Within HSE06, oxygen vacancy near the a-ZrO2/a-Al2O3 interface (5.4 Å into the a-ZrO2 from interface 1) (remark: one site in one model; a metastable level; the glass itself may hold the carrier; a lower structure may be missing; this method missed its lab check) is found to have a transition level above valence band of amorphous ZrO2 (+2/+1) of 4.22 eV.